Simulation summary

When YIrAl [Pnma] is calculated with r²SCAN, the principal component of the electric field gradient at the yttrium site is 3.70 ×10²¹ V/m², the η of the EFG at Y is 0.54, the principal component of the electric field gradient at the aluminum site is -1.41 ×10²¹ V/m², the η of the EFG at Al is 0.26, the magnitude of the Al quadrupole coupling constant is 4.98 MHz and the maximum aluminum nuclear quadrupole resonance (NQR) frequency is 1.47 MHz.
When Ba3PdAg [Cmcm] is calculated with r²SCAN, the L* is 73, the redness (a*) is -5, the yellowness (b*) is 16 and the CIELAB chroma C* is 17.
When Ni2RuIrAl4 [R-3m] is calculated with r²SCAN, the plasma frequency is 5.39 eV, the root-mean-square Fermi velocity is 5.56 ×10⁵ m/s, the ρλ is 11.0 ×10⁻¹⁶ Ω m², the minimum plasma energy ħω_p is 5.17 eV, the maximum plasma frequency is 5.50 eV and the figure of merit ρλ along the optimal transport axis is 10.6 ×10⁻¹⁶ Ω m².
When PbSn3S4 [Pm] is calculated with r²SCAN+rVV10, the hole effective mass along b is 0.13 m_e, the m* of holes at 10° from the normal to (001) is 0.25 m_e and the hole effective mass mh* at 10° from [100] is 0.80 m_e.
When TaMo2Te2Se4 [P3m1] is calculated with r²SCAN+rVV10, the enthalpy of formation is -0.56 eV/atom.
When Cs2CuCl3F [Immm] is calculated with r²SCAN+rVV10, the density-of-states mass of conduction electrons is 4.6 m_e, the effective density of states in the conduction band at 300 K is 2.5e+20 cm^-3, the energy offset of the next same-spin conduction band is 4.13 eV, the hole eff. mass is 2.7 m_e, the mdh* is 6.8 m_e and the effective density of states for holes at T = 300 K is 4.4e+20 cm^-3.
We ran r²SCAN on La3Ru2Sn3 [C2/m] and found that its La 5d contribution to N(EF) in states per eV per La atom is 0.40, its La 4f contribution to N(EF) in states per eV per La atom is 0.10, its Ru 4d contribution to N(EF) in states per eV per Ru atom is 0.65, its Sn 5s contribution to N(EF) in states per eV per Sn atom is 0.055 and its Sn 5p contribution to N(EF) in states per eV per Sn atom is 0.45.
When C17H14ClNO [P2_1] is calculated with r²SCAN+rVV10 shifted to the HSE06 gap, the refractive index n at 35° from [100] (λ = 589 nm) is 1.67, the RI at 589 nm (along b) is 1.71 and the n (λ = 589 nm, E at 30° to c) is 2.10.